Calculated properties

r²SCAN gives interstitial P (P_i) diffusion in elemental rhodium in Fm-3m (highest-energy TS for 3D migration, P neighbors: 4 Rh) a closest P-Rh contact of 2.05 angstrom, a d(P–nearest ideal Rh site) of 1.56 angstrom and a P hop length of 1.64 angstrom.